Calculated properties

| compound | space group | method | result |
|---|---|---|---|
| alpha-ZnC2O4·2H2O | - | r²SCAN + spin-orbit coupling | hole-band spin splitting 0.00 meV; spin-splitting coefficient α_VB 0.00 eV Å; spin-orbit-induced spin splitting in the conduction band 0.00 meV; coefficient α of the linear-in-k spin splitting in the conduction band 0.00 eV Å |
| AgPbICl2 | P21/m | r²SCAN + spin-orbit coupling | hole-band spin splitting 0.00 meV; spin-splitting coefficient α_VB 0.00 eV Å; spin-orbit-induced spin splitting in the conduction band 0.00 meV; coefficient α of the linear-in-k spin splitting in the conduction band 0.00 eV Å |
| Li2P2Se6 | C2/m | r²SCAN + spin-orbit coupling | hole-band spin splitting 0.00 meV; spin-splitting coefficient α_VB 0.00 eV Å; spin-orbit-induced spin splitting in the conduction band 0.00 meV; coefficient α of the linear-in-k spin splitting in the conduction band 0.00 eV Å |
| sodium cerate | C2/m | r²SCAN + spin-orbit coupling | hole-band spin splitting 0.00 meV; spin-splitting coefficient α_VB 0.00 eV Å; spin-orbit-induced spin splitting in the conduction band 0.00 meV; coefficient α of the linear-in-k spin splitting in the conduction band 0.00 eV Å |
| β-dipotassium ditelluride | - | r²SCAN + spin-orbit coupling | hole-band spin splitting 0.00 meV; spin-splitting coefficient α_VB 0.00 eV Å; spin-orbit-induced spin splitting in the conduction band 0.00 meV; coefficient α of the linear-in-k spin splitting in the conduction band 0.00 eV Å |
| C10H18N2O2 | P-1 | r²SCAN + spin-orbit coupling | hole-band spin splitting 0.00 meV; spin-splitting coefficient α_VB 0.00 eV Å; spin-orbit-induced spin splitting in the conduction band 0.00 meV; coefficient α of the linear-in-k spin splitting in the conduction band 0.00 eV Å |
| C8H11NO7 | P-1 | r²SCAN + spin-orbit coupling | hole-band spin splitting 0.00 meV; spin-splitting coefficient α_VB 0.00 eV Å; spin-orbit-induced spin splitting in the conduction band 0.00 meV; coefficient α of the linear-in-k spin splitting in the conduction band 0.00 eV Å |
| K2BaPa2O7 | I4/mmm | r²SCAN + spin-orbit coupling | hole-band spin splitting 0.00 meV; spin-splitting coefficient α_VB 0.00 eV Å; spin-orbit-induced spin splitting in the conduction band 0.00 meV; coefficient α of the linear-in-k spin splitting in the conduction band 0.00 eV Å |
| Fr3RuH7 | Fmm2 | r²SCAN + spin-orbit coupling | hole-band spin splitting 1 meV; spin-orbit-induced spin splitting in the conduction band 0.00 meV |
| PaHSe2 | R3m | r²SCAN + spin-orbit coupling | hole-band spin splitting 17 meV; spin-orbit-induced spin splitting in the conduction band 97 meV |
| Ca3AsP | C2/c | r²SCAN + spin-orbit coupling | hole-band spin splitting 0.00 meV; spin-splitting coefficient α_VB 0.00 eV Å; spin-orbit-induced spin splitting in the conduction band 0.00 meV; coefficient α of the linear-in-k spin splitting in the conduction band 0.00 eV Å |
| Rb5AgPoO2 | P4/mmm | r²SCAN + spin-orbit coupling | hole-band spin splitting 0.00 meV; spin-splitting coefficient α_VB 0.00 eV Å; spin-orbit-induced spin splitting in the conduction band 0.00 meV; coefficient α of the linear-in-k spin splitting in the conduction band 0.00 eV Å |
| Sc2Ti2O5Se2 | I4/mmm | r²SCAN + spin-orbit coupling | hole-band spin splitting 0.00 meV; spin-splitting coefficient α_VB 0.00 eV Å; spin-orbit-induced spin splitting in the conduction band 0.00 meV; coefficient α of the linear-in-k spin splitting in the conduction band 0.00 eV Å |
| lead pyroarsenate | C2/m | r²SCAN + spin-orbit coupling | hole-band spin splitting 0.00 meV; spin-splitting coefficient α_VB 0.00 eV Å; spin-orbit-induced spin splitting in the conduction band 0.00 meV; coefficient α of the linear-in-k spin splitting in the conduction band 0.00 eV Å |
| Na2LiIrH6 | P-3m1 | r²SCAN + spin-orbit coupling | hole-band spin splitting 0.00 meV; spin-splitting coefficient α_VB 0.00 eV Å; spin-orbit-induced spin splitting in the conduction band 0.00 meV; coefficient α of the linear-in-k spin splitting in the conduction band 0.00 eV Å |
| RbPbRhCl6 | P312 | r²SCAN + spin-orbit coupling | hole-band spin splitting 53 meV; spin-splitting coefficient α_VB 0.24 eV Å; spin-orbit-induced spin splitting in the conduction band 6 meV; coefficient α of the linear-in-k spin splitting in the conduction band 0.07 eV Å |
| PbCl2-type barium dibromide | - | r²SCAN + spin-orbit coupling | hole-band spin splitting 0.00 meV; spin-splitting coefficient α_VB 0.00 eV Å; spin-orbit-induced spin splitting in the conduction band 0.00 meV; coefficient α of the linear-in-k spin splitting in the conduction band 0.00 eV Å |
| AgCu2TaS4 | I-42m | r²SCAN + spin-orbit coupling | hole-band spin splitting 0.00 meV; spin-orbit-induced spin splitting in the conduction band 0.00 meV |
| RbAuZrTe3 | P21/m | r²SCAN + spin-orbit coupling | hole-band spin splitting 0.00 meV; spin-splitting coefficient α_VB 0.00 eV Å; spin-orbit-induced spin splitting in the conduction band 0.00 meV; coefficient α of the linear-in-k spin splitting in the conduction band 0.00 eV Å |
| Cs3GeAsSe5 | P21/c | r²SCAN + spin-orbit coupling | hole-band spin splitting 0.00 meV; spin-splitting coefficient α_VB 0.00 eV Å; spin-orbit-induced spin splitting in the conduction band 0.00 meV; coefficient α of the linear-in-k spin splitting in the conduction band 0.00 eV Å |
| Na2SnGeO4 | Pmn21 | r²SCAN + spin-orbit coupling | hole-band spin splitting 0.00 meV; spin-orbit-induced spin splitting in the conduction band 19 meV |
| Li3GaSiO5 | Pna21 | r²SCAN + spin-orbit coupling | hole-band spin splitting 0.00 meV; spin-orbit-induced spin splitting in the conduction band 0.00 meV |
| Sb3O4F | Cc | r²SCAN + spin-orbit coupling | hole-band spin splitting 3 meV; spin-orbit-induced spin splitting in the conduction band 83 meV; coefficient α of the linear-in-k spin splitting in the conduction band 0.58 eV Å |
| YGaF6 | C2/m | r²SCAN + spin-orbit coupling | hole-band spin splitting 0.00 meV; spin-splitting coefficient α_VB 0.00 eV Å; spin-orbit-induced spin splitting in the conduction band 0.00 meV; coefficient α of the linear-in-k spin splitting in the conduction band 0.00 eV Å |